Computed values

orthorhombic InSn2SbO8 (#71) | DFT (r2SCAN) | B_0: 197 GPa
Li3MgHf8Zr4N16 (I4/mmm) | DFT (PBEsol) | B_0: 252 GPa
monoclinic CuGaTi2O6 (#12) | DFT (r2SCAN) | B_0: 65 GPa
tetragonal GeSiO4 (#82) | DFT (r2SCAN) | B_0: 28 GPa
ilmenite-type CuVO3 (#148) | r2SCAN+U | B_0: 147 GPa
tetragonal CuBe4O5 (#115) | r2SCAN+U | B_0: 212 GPa
Ba2Se3 (I41md) | r2SCAN+rVV10 | B_0: 35 GPa
MnBe2Al4 (Cmcm) | DFT (r2SCAN) | B_0: 104 GPa
Sr2OBr2 (Ibam) | DFT (r2SCAN) | B_0: 35 GPa
monoclinic Pb2GeS4 (#4) | r2SCAN+rVV10 | B_0: 28 GPa
monoclinic NaCaIn4N4 (#10) | r2SCAN+rVV10 | B_0: 93 GPa
Rb2FeTiO4 (I-4) | r2SCAN+U | B_0: 56 GPa
orthorhombic WRuB4 (#51) | DFT (r2SCAN) | B_0: 318 GPa
trigonal Tl3Ge3S2 (#164) | r2SCAN+rVV10 | B_0: 30 GPa
orthorhombic LiSi2N3 (#36) | DFT (r2SCAN) | B_0: 169 GPa
trigonal ScCu3Al2 (#164) | DFT (r2SCAN) | B_0: 110 GPa
orthorhombic TlCoO3 (#62) | r2SCAN+U | B_0: 211 GPa
orthorhombic CdZnGa3As3S2 (#31) | DFT (r2SCAN) | B_0: 70 GPa
tetragonal Li2Zn3GeP4 (#121) | DFT (r2SCAN) | B_0: 73 GPa
monoclinic Zn3Si2O7 (#4) | DFT (r2SCAN) | B_0: 77 GPa
tetragonal Sc5SiSe4 (#87) | DFT (r2SCAN) | B_0: 83 GPa
cubic Ti3PdN (#221) | DFT (r2SCAN) | B_0: 197 GPa
monoclinic La3Co2NbO9 (#14) | r2SCAN+U | B_0: 149 GPa
MnGe2O6 (P42/mnm) | r2SCAN+U | B_0: 251 GPa